Simulation summary

Formula; Space group; Case; Functional; Remark; Result
ordered Hf0.5Zr0.5O2; Pc, No. 7; Hf-site Ta complexed with Hf-site Sc (TaHf–ScHf), polar orthorhombic phase, Hf and Zr in alternate (001) planes, charge -1, spin 1/2, about C1 symmetry, nucleus: Sc with 7 O at 2.07 to 2.39 Å, part of the defect, 3.52 Å from the atom with the most spin; r²SCAN on HSE06 geometries; not checked against measurements; scandium-45 quadrupole coupling constant (QCC) -13.0 MHz
wurtzite aluminum nitride; P6_3mc, No. 186; Al-site vacancy complexed with Al-site Sc (VAl–ScAl), charge -1, spin 1, about Cs symmetry, nucleus: Sc with 5 N at 1.96 to 2.73 Å, part of the defect, 4.32 Å from the atom with the most spin; hybrid DFT (HSE06); not checked against measurements; "scandium-45 quadrupole coupling constant (QCC) -28.9 MHz; η 0.84"
monoclinic HfO2; P21/c; Sc on Hf's site next to Y on Hf's site, charge -1, spin 1/2, about C1 symmetry, nucleus: Sc with 7 O at 2.06 to 2.26 Å, part of the defect, 2.15 Å from the atom with the most spin; hybrid DFT (HSE06); "not checked against measurements; this charge is never the stable one"; "scandium-45 quadrupole coupling constant (QCC) 7.93 MHz; η 0.25"
MgO; Fm-3m; Sc on Mg's site next to Ti on Mg's site, charge +1, spin 1, about C2v symmetry, nucleus: Sc with 6 O at 2.10 to 2.13 Å, part of the defect, 2.88 Å from the atom with the most spin; PBEsol on HSE06 geometries; not checked against measurements; scandium-45 quadrupole coupling constant (QCC) -1.69 MHz
wurtzite GaN; P63mc; Cd on Ga's site next to Sc on Ga's site, charge 0, spin 1/2, about Cs symmetry, nucleus: Sc with 4 N at 2.04 to 2.07 Å, part of the defect, 5.2 Å from the atom with the most spin; PBEsol on HSE06 geometries; not checked against measurements; scandium-45 quadrupole coupling constant (QCC) -8.71 MHz
monoclinic zirconium dioxide; -; Zr-site Sc complexed with Zr-site Sc (ScZr–ScZr), charge -1, spin 1/2, about C1 symmetry, nucleus: Sc with 7 O at 2.06 to 2.27 Å, part of the defect, 2.15 Å from the atom with the most spin; hybrid DFT (HSE06); "not checked against measurements; this charge is never the stable one"; "scandium-45 quadrupole coupling constant (QCC) -4.23 MHz; η 0.41"